Computed values

Task: estimate the r2SCAN result for I substituting for S (site 2 of 3) in AgCu2PS4 (Pmn21) (1 in 16).
Answer: total magnetic moment per cell 1 μB and maximum local spin moment 0.217 μB

Q: What does PBEsol give for a Hf(Nb) center (next to 12 Co, 1 Nb and 3 Pt) in PtCo8Nb3 (P3m1) (1 in 9) (remark: not the ground state)?
A: The lattice parameter a is 4.679 angstrom, the lattice parameter c is 7.666 angstrom, the average distance from the impurity site to the 16 nearest atoms is 2.793 angstrom and the atomic volume change ΔΩ/Ω_0 is 0.559 %.

Task: estimate the r2SCAN result for an Al4RhIr2Ti(11-20) slab (R-3m) (10.7 Å film) (remark: not the ground state).
Answer: surface energy γ 1.73 J m⁻²

Task: estimate the optB88-vdW result for a (001) film of NbTi2Ge6 (about 14 Å thick ({0001} on the underlying hexagonal axes)).
Answer: calculated E_g 0.00 eV